Calculated properties

compound & space group & method & remark & result \\
\hline
Sr$_3$Ti$_2$O$_6$ & I4/mmm, no. 139 & SevenNet-0 (machine-learned potential) & - & G$_{VRH}$ 54.00 GPa; modulus of elasticity (Hill average) 139.1 GPa; elastic tensor component C$_{11}$ 207.4 GPa; elastic tensor component C$_{12}$ 91.27 GPa; elastic tensor component C$_{13}$ 65.69 GPa; elastic tensor component C$_{33}$ 146.8 GPa \\
Ta$_2$NbCo$_9$ & R-3m, no. 166 & MACE-MPA-0 (machine-learned potential) & - & G$_{VRH}$ 103.2 GPa; modulus of elasticity (Hill average) 271.0 GPa; elastic tensor component C$_{11}$ 409.6 GPa; elastic tensor component C$_{12}$ 184.9 GPa; elastic tensor component C$_{13}$ 148.5 GPa; elastic tensor component C$_{33}$ 393.8 GPa \\
ordered Zn$_{0.5}$Hg$_{0.5}$S$_{0.5}$Se$_{0.5}$ & Cc, no. 9 & DFT (PBEsol) & - & G$_{VRH}$ 22.23 GPa; modulus of elasticity (Hill average) 59.67 GPa; highest Γ-point phonon frequency of the simulation cell 307.5 cm^-1; enthalpy of mixing ΔH$_{mix}$ from the I-42d end members Hg$_2$SSe and Zn$_2$SSe 7.092 meV atom⁻¹; Poisson's ratio (Voigt–Reuss–Hill average) 0.342; polycrystalline longitudinal sound velocity 3.747 km/s \\
HfNbAg2Ge4 & Imma & PET-OMat-S (machine-learned potential) & - & G$_{VRH}$ 44.73 GPa; modulus of elasticity (Hill average) 117.9 GPa; highest Γ-point phonon frequency of the simulation cell 214.8 cm^-1; enthalpy of mixing ΔH$_{mix}$ from the P4/nmm end members HfAgGe$_2$ and NbAgGe$_2$ 6.932 meV atom⁻¹; Poisson's ratio (Voigt–Reuss–Hill average) 0.318; polycrystalline longitudinal sound velocity 4.274 km/s \\
BaSrGeS$_4$ & P2$_1$/m, no. 11 & DFT (PBEsol) & - & G$_{VRH}$ 14.71 GPa; modulus of elasticity (Hill average) 38.83 GPa; Poisson's ratio (Voigt–Reuss–Hill average) 0.320 \\
Zr$_5$Mo & P4/mmm, no. 123 & MACE-MPA-0 (machine-learned potential) & - & G$_{VRH}$ 24.67 GPa; modulus of elasticity (Hill average) 68.35 GPa; elastic tensor component C$_{11}$ 139.0 GPa; elastic tensor component C$_{12}$ 74.48 GPa; elastic tensor component C$_{13}$ 84.80 GPa; elastic tensor component C$_{33}$ 128.8 GPa \\
ordered Cd$_{0.6}$Hg$_{0.4}$S$_{0.2}$Te$_{0.8}$ & P1, no. 1 & SevenNet-l3i5+D3(BJ) (machine-learned potential) & - & G$_{VRH}$ 11.11 GPa; modulus of elasticity (Hill average) 30.49 GPa; Poisson's ratio (Voigt–Reuss–Hill average) 0.373; polycrystalline longitudinal sound velocity 2.900 km/s; transverse elastic wave velocity in the polycrystal 1.307 km/s; elastic-constant Debye temperature T$_D$ 137.2 K \\
Zr4IrPtNi2Ge8 & Cm & MACE-MPA-0 (machine-learned potential) & - & G$_{VRH}$ 37.10 GPa; modulus of elasticity (Hill average) 98.67 GPa; highest Γ-point phonon frequency of the simulation cell 212.2 cm^-1; enthalpy of mixing ΔH$_{mix}$ from the Pm end members Zr$_2$PtNiGe$_4$ and Zr$_2$IrNiGe$_4$ -0.611 meV atom⁻¹; Poisson's ratio (Voigt–Reuss–Hill average) 0.330; polycrystalline longitudinal sound velocity 4.155 km/s \\
TaW$_4$Mo$_4$ & I4/mmm, no. 139 & PET-OMat-S (machine-learned potential) & - & G$_{VRH}$ 124.3 GPa; modulus of elasticity (Hill average) 322.5 GPa; elastic tensor component C$_{11}$ 457.2 GPa; elastic tensor component C$_{12}$ 170.8 GPa; elastic tensor component C$_{13}$ 169.3 GPa; elastic tensor component C$_{33}$ 459.0 GPa \\
CuMnBiSe$_3$ & P2$_1$/m, no. 11 & DFT (PBEsol) & not the ground state & G$_{VRH}$ 20.20 GPa; modulus of elasticity (Hill average) 53.85 GPa; largest local magnetic moment (spin contribution) 4.085 μ_B; Poisson's ratio (Voigt–Reuss–Hill average) 0.333; polycrystalline longitudinal sound velocity 3.308 km/s; transverse elastic wave velocity in the polycrystal 1.656 km/s \\
Hf$_2$RuGe$_2$ & P4/mbm, no. 127 & SevenNet-0 (machine-learned potential) & - & G$_{VRH}$ 38.00 GPa; modulus of elasticity (Hill average) 106.2 GPa; elastic tensor component C$_{11}$ 219.2 GPa; elastic tensor component C$_{12}$ 194.3 GPa; elastic tensor component C$_{13}$ 135.3 GPa; elastic tensor component C$_{33}$ 205.4 GPa \\
Mg7ScRh2Ag6 & I4mm & PET-MAD-S 1.6 (machine-learned potential) & - & G$_{VRH}$ 37.80 GPa; modulus of elasticity (Hill average) 97.59 GPa; highest Γ-point phonon frequency of the simulation cell 311.0 cm^-1; enthalpy of mixing ΔH$_{mix}$ from the P4/mmm end members Sc$_4$RhAg$_3$ and Mg$_4$RhAg$_3$ -33.15 meV atom⁻¹; Poisson's ratio (Voigt–Reuss–Hill average) 0.291; polycrystalline longitudinal sound velocity 4.468 km/s \\